DFT results

monoclinic Sr2FeSbO6 (C2/m) was studied in r2SCAN+U, where its volumetric mass density equals 5.97 g cm⁻³ and its formation energy ΔE_cp relative to the most competing phases equals -41 meV per atom.

tetragonal CaAl2Si2O8 (CAS2) (P42nm) was studied in DFT-r2SCAN, where its volumetric mass density equals 2.57 g cm⁻³ and its E_coh equals 6.39 eV per atom. Experiment gives CaAl2Si2O8 (anorthite, triclinic, P-1) a density of 2.76 g/cm³.

Within DFT-r2SCAN, tetragonal K2AlF5 (potassium pentafluoroaluminate) (P4/mmm) is found to have a volumetric mass density of 2.59 g cm⁻³ and a formation energy ΔE_cp relative to the most competing phases of -2 meV per atom. As measured, K2AlF5 (K2AlF5-2, orthorhombic Pbcn) has a density of 2.959 g/cm³ (single crystal, 293 K, X-ray density, single-crystal X-ray diffraction).

Within G₀W₀@r2SCAN, monoclinic lithium calcium vanadium nitride (Li3CaVN3) (C2/m) (start: r²SCAN) is found to have a smallest direct quasiparticle gap from G0W0 on top of r2SCAN of 0.92 eV and an energy of the minimum direct gap above E_g in r²SCAN-based G₀W₀ of 0.00 eV.